| crystal | space group | system | theory | remark | result |
|---|---|---|---|---|---|
| orthorhombic IrNiCu2Al4 | Cmm2 | - | HSE06 | - | density of states within about 0.4 eV of the Fermi level 0.223 states/eV per atom |
| BaHBr2 | P2/m | Sr substituting for Ba (10-fold site), 1 in 8 | GGA-PBEsol | - | substitution energy 0.4 eV |
| ZnTe | R-3m | sheet, 1 layer | r²SCAN+D3(BJ) | - | mean electron effective mass 0.11 m_e |
| monoclinic BaScAuSe3 | P2_1/m | (010) surface plane, 8.1 Å film | LDA | doubtful: it includes the strain energy of another functional's geometry | surface energy 0.6 J/m2 |
| Ti2GaC MAX phase | P6_3/mmc | Ta_Ti, 1 in 16 | SevenNet-0 (machine-learned potential) | - | substitution energy 0.3 eV |
| rhombohedral BaRhAg2In4 | R-3m | (11-20) surface plane, 9.2 Å film | r²SCAN | - | density of states within about 0.2 eV of the Fermi level 0.502 states/eV per atom |
| hexagonal Ta4ZnGaC2 | P-6m2 | (11-20) surface plane, 6.2 Å film | GGA-PBEsol | - | calculated band gap 0.0 eV |
| monoclinic Hf2Sn3Se10 | C2/m | - | rVV10 | - | calculated band gap 0.0 eV |